compound, symmetry, system, functional, remark, surface energy [J/m2], experimental value
(001)-oriented intermetallic Tb2MgIr2 surface, "C2/c, no. 15", -, DFT-r2SCAN, -, 1.43, -
(105)-oriented beta-dimolybdenum nitride surface, -, -, r2SCAN+rVV10, -, 2.79, -
neodymium nickel germanide (NdNi6Ge4), "P-6m2, no. 187", "(30-31) surface plane, NSP calculation", DFT-r2SCAN, -, 1.48, -
(111)-oriented intermetallic TiCdAl2 surface, "P4/mmm, no. 123", -, DFT-r2SCAN, -, 1.30, -
(11-1)-oriented CaCrNbO6Sr surface, "Pc, no. 7", -, DFT-r2SCAN, -, 1.35, -
(110)-oriented Cl2O8Ti3Y2 surface, "Pbcn, no. 60", -, DFT-r2SCAN, -, 0.55, -
Sc2CoIr5B2, P4/mbm, "(110) surface, no spin", DFT-r2SCAN, -, 2.46, -
(001)-oriented thallium tetracyanoborate surface, "I41/a, no. 88", -, r2SCAN+rVV10, -, 0.21, -
copper titanium telluride (Cu4TiTe4), "P-43m, no. 215", (211) surface plane, DFT-r2SCAN, may be polar, 0.42, -
(100)-oriented magnesium monoxide surface, "Fm-3m, no. 225", -, DFT-r2SCAN, -, 1.09, "surface energy 1.2 J/m² ((100) face, fracture energy, fracture experiments)"
LiNi3Ga4, Im-3m, "(111) surface, no spin", DFT-r2SCAN, -, 1.11, -
Mg8Hg4Zn4TeS15, Cm, (10-1) surface, DFT-r2SCAN, -, 0.50, -
ruthenium iridium silicide (RuIr2Si2), "P-3m1, no. 164", (10-13) surface plane, DFT-r2SCAN, -, 2.29, -
(211)-oriented intermetallic Zr5Al3 surface, "I4/mcm, no. 140", -, DFT-r2SCAN, -, 1.86, -
SmPt4Al6, P-6m2, (50-52) surface, DFT-r2SCAN, -, 1.52, -
tin vanadium telluride (Sn15VTe16), "Im-3m, no. 229", (411) surface plane, r2SCAN+rVV10, -, 0.40, -